Calculated properties

wurtzite AlN alloyed with Mg and Ta at 25% and 12.5% of the cation sites, respectively, (0001) film at 0% biaxial strain, one quasi-random Al30Mg12Ta6N48 cell; GGA-PBEsol (remark: not checked against measurements); stiffened longitudinal acoustic velocity along c: 7.63 km/s
orthorhombic TiSi2 (Fddd), Ta at the Si position, with a the shortest axis and c the longest; RPBE (remark: not checked against measurements); formation energy relative to the most stable Ta site in the extreme Ti-rich limit, where a native defect has zero formation energy: 0.53 eV; formation energy relative to the most stable Ta site in the extreme Si-rich limit, where a native defect has zero formation energy: 5.58 eV; defect formation energy relative to the lowest-energy Ta site, with chemical potentials halfway between their extremes: 3.05 eV
wurtzite ZnO (P63mc), defect pair of the O vacancy and Li at the Zn position, in its lowest form at each charge; HSE (remark: not checked against measurements); lowest eigenvalue of the elastic dipole tensor in charge state -1, with the Fermi level at the VBM (positive for lattice expansion): -10.2 eV; second-largest principal value of the elastic dipole tensor P_ij at q = -1 with the Fermi level at the valence band edge (positive sign for expansion): -9.7 eV; P_max(q = -1, E_F = E_VBM), largest eigenvalue of the elastic dipole tensor (positive = expansion): -5.7 eV
chlorine ad-atom on a free-standing InSe sheet one layer thick; HSE (remark: such sites, shapes and spins missed their lab check); net Bader charge of Cl in the 0 charge state: -0.60 e; net magnetic moment from spin at q = -1: 0.0 Bohr magnetons; nearest-neighbor distance of the Cl atom (to In) in the -1 charge state: 2.39 Å; vertical height of Cl above the outermost atomic layer of the monolayer, charge state -1: 2.83 Å; net Bader charge of Cl in the -1 charge state: -0.65 e
cubic Si (Fd-3m), interstitial Al at the Frank partial of vacancy type, Burgers vector 1/3⟨111⟩, line along ⟨110⟩, fault plane (111), core structure: 5/7 ring, with every atom fourfold, one defect per 15.4 Å of line; r²SCAN; distance between Al and its closest neighboring atom at the core, charge 0: 2.42 Å; q_Löwdin(Al) at the dislocation core, defect charge q = 0: 0.17 e; Hirshfeld moment on the Al atom at the dislocation core (q = 0): 0.11 Bohr magnetons; distance from the dislocation core center to the most stable site, q = 0: 2.1 Å; Voronoi excess volume, before segregation, of its most favourable core site at charge 0: 3.7 %
S in hcp Ru at the symmetric tilt grain boundary with boundary plane (10-12) and rotation axis [1-210], one solute atom per 0.69 nm²; RPBE (remark: only its sign in r2SCAN was checked against measurements); Rice-Wang strengthening energy per solute atom (positive = strengthening, negative = embrittling), solute in its most stable site on either fracture surface: -3.16 eV
TiN(100) (clean surface), reaction [C4H9O3P]H* + MoCl5 → [C4H9O3P]MoCl4* + HCl at a full inhibitor layer of butylphosphonic acid (bound by BuPO3H2 → PC4H10O3* + ½ H2; 5.6 per nm²), 1.78 nm² cell; optB88-vdW//r2SCAN+rVV10 (remark: not checked against measurements; from a constrained structure, not a true saddle); ΔE‡ relative to the separated reactants: 5.19 eV
amorphous In-Ga-Zn oxide (In:Ga:Zn = 1:1:2), In atom (neighbours O at 2.06, 2.13, 2.16, 2.32 and 2.34 Å; nearest metal Zn at 2.98 Å; 2.13 Å from the defect) at an O vacancy (charge +1; the missing O was bonded to 2 In, 1 Ga and 1 Zn; nearest metals Ga at 1.9 Å, In at 2.1 Å, Zn at 2.5 Å, In at 2.7 Å and Ga at 3.0 Å); r²SCAN (remark: not checked against measurements; a learned potential made the glass; this method's Ga and In couplings were 30 to 70% too small in two measured radicals; the isotropic part lacks core polarization; this form is never the stable one in HSE06); ¹¹⁵In Fermi contact hyperfine coupling: 810 MHz; principal hyperfine parameter A_ii of ¹¹⁵In (smallest in magnitude): 781 MHz; principal hyperfine parameter A_ii of ¹¹⁵In (second largest in magnitude): 783 MHz; strongest principal hyperfine coupling to the indium-115 nucleus: 866 MHz
dissociation of adsorbed Rh(cyclo[C(CH2)CHCHCHCH]) into Rh* and cyclo[C(CH2)CHCHCHCH]* on Rh(211); r2SCAN+rVV10//rev-vdW-DF2 (remark: the same calculation in rev-vdW-DF2 missed its lab check; the slab's lower magnetic state isn't used); activation energy from the adsorbed reactant: 0.49 eV
ion-pair production in the gas phase (e + MoCl(NH2) → Mo(NH2)⁺ + Cl⁻ + e); PBE0-D3(BJ)//ωB97X-D3(BJ) (remark: not checked against measurements); reaction threshold energy from thermochemistry at 0 K: 7.67 eV
amorphous InGaZnO4, O atom (bonded to 2 In and 1 Ga; 2.53 Å from the defect) at interstitial H (charge -1; as a hydroxyl; nearest metals In at 2.6 Å, Zn at 2.6 Å, Ga at 2.7 Å, Ga at 2.8 Å and In at 3.0 Å); HSE06 on r2SCAN geometries (remark: such values missed their lab check; a learned potential made the glass; metals trap two of the electrons, and in HSE06 such forms are almost never as stable as charge +1; includes a lasting rearrangement of the glass); oxygen-17 quadrupolar coupling C_Q: 5.66 MHz
S vacancy with added 2 F near the interface of amorphous SiO2 on monolayer MoS2, 1.5 Å into the monolayer MoS2 from interface 1; HSE06+D3(BJ) (remark: one site in one model; not checked against measurements); binding energy (positive if bound) relative to 2 separate atoms of interstitial F 0.3 Å into the amorphous SiO2 (Fermi level at the VBM of monolayer MoS2): 2.48 eV
orthorhombic Si2N2O (Cmc21), defect pair of interstitial H and a N-on-O antisite defect, charge -1, spin 1/2, about Cs symmetry, nucleus: N with 3 Si at 1.71 to 1.76 Å, 1.76 Å from the atom with the most spin, mean of 2 alike; HSE (remark: this charge is never the stable one); site-projected net spin of p character (PAW sphere): 0.010 electrons
cubic CdTe (F-43m), γ-line for a rigid shift of 1/2[1-10] on the (111) plane, in the shuffle set, under 2% tensile biaxial strain in the plane; LDA on r2SCAN geometries (remark: not checked against measurements); unstable stacking fault energy γ_usf with in-plane relaxation also allowed: 441 mJ/m²
Sb substituting for one Cu atom at a depth of 4.1 Å in Cu(111); BEEF-vdW on rescaled rev-vdW-DF2 geometries (remark: the same calculation in rev-vdW-DF2 missed its lab check on pure metals); substitution energy E_sub with SbH3 gas minus 3/2 H2 as the Sb reservoir and solid Cu as the Cu reservoir: -0.73 eV
Si4O5N2 glass, reaction Si-N + HF → Si-F + H-N of one molecule with one Si-N bond, at one 1.84 Å bond picked for a low product, with the attacked Si bonded to 3 O and 1 N, and the leaving N to 3 Si at angles of 110° and 142° to the bond; PBE0-D3(BJ) on r2SCAN+rVV10 geometries (remark: the same calculation in r2SCAN+rVV10 missed its lab check on reaction energies; a learned potential made the glass); reaction energy relative to the gas-phase molecule and the pristine glass (negative = exothermic): -2.84 eV